formula; space group; system; theory; remark; top zone-centre optical mode [cm-1]
tetragonal CaCdF4; #123; (100) biaxial strain, ε∥ = +1.6%, ε⊥ = 0; PET-OMAD-S+D3(BJ) (machine-learned potential); without LO-TO splitting; 375
orthorhombic WRuIrCo; #47; -; DFT (PBEsol); without LO-TO splitting; 220
trigonal PbGe3; #156; -; rSCAN; without LO-TO splitting; 253
AlB4Sb5; R3m; -; PET-MAD-S 1.6 (machine-learned potential); without LO-TO splitting; 589
cubic WO3; -; -; r2SCAN meta-GGA; without LO-TO splitting; 588
ScInGa2O6; P-3m1; -; DFT (PBEsol); without LO-TO splitting; 664
monoclinic Mg2CdCaSe4; #8; -; DFT (PBEsol); without LO-TO splitting; 287
4H-GeC; #186; (0001) biaxial strain, ε = -2%; r2SCAN meta-GGA; without LO-TO splitting; 801
trigonal AgCuAl; #156; at a pressure of 9 GPa; EAM (force field); without LO-TO splitting; 293
orthorhombic InGa2As3; #44; uniaxial [001] strain of +4.5%, laterally clamped; GFN1-xTB (tight binding); without LO-TO splitting; 231
orthorhombic CoRh2Ni3Al6; #25; -; SevenNet-0 (machine-learned potential); without LO-TO splitting; 359
InAlO3; I4/mcm; -; DFT (PBE); without LO-TO splitting; 859